Computed values

| compound | space group | case | method | remark | heat of formation [eV atom⁻¹] |
|---|---|---|---|---|---|
| Sr₂La₂O₅ (strontium lanthanum oxide) | Cmce | - | r2SCAN+D3(BJ)-ATM | - | -3.36 |
| CsK₂Cl₃ (cesium potassium chloride) | Immm | - | PET-MAD-S 1.6 (machine-learned potential) | - | -2.24 |
| Sn₂GeS₃ | - | two-dimensional structure | MACE-MPA-0 (machine-learned potential) | - | -0.36 |
| Ag3Br5 | C2/m | - | PET-OMat-S (machine-learned potential) | - | -0.42 |
| MnP-type zirconium monotelluride | - | - | mBEEF | - | -0.97 |
| CoNiCu2 | P-6m2 | - | HSE06 | doubtful | 0.01 |
| MgBe₂N₂ (magnesium beryllium nitride) | P3̄m1 | - | WC | doubtful: it includes the strain energy of another functional's geometry | -1.12 |
| Ca3Tl4Al2 | C2/m | - | BEEF-vdW | doubtful: it includes the strain energy of another functional's geometry | -0.15 |
| CmO2 | Fm-3m | - | r2SCAN | doubtful: it includes the strain energy of another functional's geometry | -3.15 |
| Sr₂YAgSe₄ (strontium yttrium silver selenide) | P2/m | - | PBEsol | - | -1.57 |
| La₅Ag₄ intermetallic | C2/m | - | PET-OMat-S (machine-learned potential) | - | -0.20 |
| Y₂RhZn₆ intermetallic | P3̄m1 | - | r2SCAN+SOC | doubtful: it includes the strain energy of another functional's geometry | -0.44 |
| Ta5Mo4Pt | P4/mmm | - | HSE06 | doubtful: it includes the strain energy of another functional's geometry | -0.32 |
| Ru₂Si (ruthenium silicide) | C2/m | - | PET-OMAD-S (machine-learned potential) | - | -0.38 |
| FeAs₄ (iron arsenide) | C2/m | - | r2SCAN+rVV10 | doubtful: it includes the strain energy of another functional's geometry | -0.09 |
| Ru₇Rh₂Ni intermetallic | P3m1 | - | LDA | doubtful: it includes the strain energy of another functional's geometry | 0.04 |
| Ba3Al4 | Immm | - | PBEsol | - | -0.14 |
| La5YAs6 | C2/m | - | LDA | doubtful: it includes the strain energy of another functional's geometry | -1.55 |
| Al3In5P2Sb6 | Pm | - | LDA | doubtful: it includes the strain energy of another functional's geometry | -0.12 |
| Sc₂GeN | P6₃/mmc | - | r2SCAN+rVV10 | - | -1.51 |
| SrCuIn₃ intermetallic | I4mm | - | PBEsol | - | -0.32 |
| Ti₂RhC (titanium rhodium carbide) | R3̄m | - | SevenNet-0 (machine-learned potential) | - | -0.81 |
| HfZrNi3 | Cmc21 | - | HSE06 | - | -0.32 |
| SnC₂Si₅ | P4̄2m | - | HSE06 | doubtful: it includes the strain energy of another functional's geometry | 0.48 |